DFT results

crystal  symmetry  system  functional  total energy with respect to the Fm-3m-ordered phase [meV atom⁻¹]
Ba2TiSnO6  P4/mmm  P4/mmm ordering, 67% unlike pairs  rigid-ion Morse (force field)  2.900